DFT results

TaRuSi in Cmcm, on the lattice of TaCoSi | r2SCAN+rVV10 | density of states within about 0.2 eV of the Fermi level: 0.720 states/eV per atom